DFT results

GLLB-SC gives Zn3S2Te (I-4m2) (-0.5% uniaxial strain along [001]) a theoretical Eg of 2.13 eV.
PBEsol gives ordered Cs0.4Li0.6I (C2/m) (remark: without LO-TO splitting) a highest optical phonon frequency at Γ of 311 cm^-1.
PBEsol predicts that MgSr4O5 (I4/mmm) has a Debye temperature ΘD from the average sound velocity of 464.6 K.
B3LYP predicts that Ga4AsPSb2 (I-4) (uniaxial [100] strain of +1.5%) has a theoretical min. direct gap of 0.880 eV, a strain energy per atom of 1.411 meV atom⁻¹ and an applied uniaxial stress (σ > 0 for tension) of 1.157 GPa.
HSE06 predicts that D022 Ni3Ta (under biaxial strain of -2.4% in the (100) plane) has an average DOS within approximately ±0.2 eV of the Fermi level of 0.266 states/eV per atom, an average Fermi velocity of 6.305 10⁵ m/s, a strain energy per atom of 14.63 meV atom⁻¹ and an avg. in-plane stress (+ = tension) of -8.572 GPa.
PBEsol predicts that ZnCdMgO3 (P21/m) has an average volume per atom of 10.7 Å^3/atom.
PBEsol gives Ti3ScSb2P2 (P3m1) an average volume per atom of 18.3 Å^3/atom.
HSE06 gives Mg8SeSTe6 (Pm) (uniaxial [010] strain of -2%) a first-shell Se bond distance (max.) of 2.583 Å and an average strain perpendicular to the loading direction of 0.660 %.
r2SCAN predicts that AsNO (P-4) has a theoretical min. direct gap of 2.458 eV.
r2SCAN predicts that Li7P (Fm-3m) has a density of 0.999 g/cm³, an average nearest-neighbor distance of 2.859 Å, a lattice constant a of 8.088 Å and an average of the 12 shortest interatomic distances from the Li site of 2.859 Å.
r2SCAN gives HfCdN2 (I41/amd) a lowest zone-centre optic mode frequency (negative when imaginary) of -41.19 cm^-1.
rVV10 gives Nb3WTa2 (Amm2) (remark: doubtful: it includes the strain energy of another functional's geometry) a heat of formation of 0.00 eV per atom.
SOGGA predicts that trigonal BaSi2 (P-3m1) (under biaxial strain of +0.75% in the (10-10) plane) has an average DOS within approximately ±0.2 eV of the Fermi level of 0.391 states/eV per atom, an average Fermi velocity of 5.906 10⁵ m/s, a strain energy per atom of 1.009 meV atom⁻¹ and an avg. in-plane stress (+ = tension) of 0.836 GPa.
r2SCAN predicts that Ca4HgO5 (I4/m) has a density of 5.281 g/cm³, an average nearest-neighbor distance of 2.354 Å, a lattice constant a of 7.609 Å, a c of 4.789 Å and an average of the 6 shortest interatomic distances from the Ca site of 2.389 Å.
PET-OMat-S (machine-learned potential) predicts that Ge3SeTe2 (P3m1) has a K0 of 30 GPa.
mBEEF predicts that RhIrW2 (Pmm2) has an average DOS within approximately ±0.2 eV of the Fermi level of 0.626 states/eV per atom and an average Fermi velocity of 5.668 10⁵ m/s.